Computed values

According to r²SCAN, Ce3 Hf1 Li3 S8 (space group R-3m, no. 166) has a me* (∥ ab) of 0.61 m0 and an effective electron mass in the c direction of 1.4 m0.
According to r2SCAN+rVV10, C14H12N2O4 (space group P-1, no. 2) has an effective mass mn* for electrons 11° away from the a axis of 2.1 m0 and an electron mass 2° off the [11−1] direction of 9.6 m0.
According to r²SCAN, Ba1 C8 N8 Pt2 Rb2 (space group P4/mmm, no. 123) has a me* (∥ ab) of 1.1 m0 and an effective electron mass in the c direction of 0.24 m0.
At the r2SCAN+rVV10 level, Ce1 Ge1 Se4 Tl2 (space group P2/m, no. 10) shows a me*[010] of 9.7 m0 and an electron mass 2° off the [101] direction of 39 m0.
At the r²SCAN level, Cl3 H2 K1 (space group C2/c, no. 15) shows an effective mass mn* for electrons 10° away from the a axis of 0.42 m0, a me*[010] of 0.43 m0 and a me* at 10° from the ab-plane normal of 0.51 m0.
According to r²SCAN, NaPbClF2 (space group Cmcm) has an effective electron mass in the c direction of 0.60 m0, an effective mass of electrons along the crystallographic a axis of 0.79 m0 and a me*[010] of 1.8 m0.
According to r2SCAN+rVV10, Cl2 O11 Te6 (space group Cmcm, no. 63) has a me*[010] of 1.1 m0, an effective electron mass in the c direction of 1.8 m0 and an effective mass of electrons along the crystallographic a axis of 2.6 m0.
At the r²SCAN level, PtRuO4 (space group I41md) shows a me* (∥ ab) of 0.81 m0 and an effective electron mass in the c direction of 1.4 m0.